Computed values

Calculations on a Zn atom (neighbours O at 1.85, 1.85 and 2.06 Å; nearest metal Zn at 3.15 Å; 3.97 Å from the defect) at interstitial H (charge +1; as a hydroxyl; nearest metals Zn at 2.7 Å, Zn at 2.7 Å, Zn at 2.7 Å, Zn at 3.5 Å and In at 3.8 Å) in amorphous InGaZnO4 with a low mass density of 5.24 g cm⁻³ with HSE06 on r2SCAN geometries (remark: such values missed their lab check; a learned potential made the glass) yield a quadrupole coupling C_Q of ⁶⁷Zn of 49.0 MHz and a field-gradient asymmetry η of 0.84.